crystal  space group  functional  result
Ti2IrGa  Cmmm  r²SCAN  states at Fermi level with spin-orbit coupling 0.65 per eV per atom
Sr2RhO3  Immm  r2SCAN shifted to the HSE06 gap  onset of direct absorption at 10 per μm 1.71 eV; efficiency of an ideal solar cell 0.5 μm thick by direct absorption 31.7 %
Cr2VO5  I41/amd  r2SCAN+U  elastic constant (C11) 353 GPa; elastic constant (C12) 157 GPa; elastic constant (C13) 120 GPa; elastic constant (C33) 215 GPa; elastic constant (C44) 69.0 GPa; elastic constant (C66) 67.5 GPa
Y(OH)2I  P21/m  r2SCAN+rVV10  electron mass (at 17° from the normal to the ab plane) 0.75 m_e; electron mass (along b) 2.4 m_e; electron mass (at 17° from a) 3.2 m_e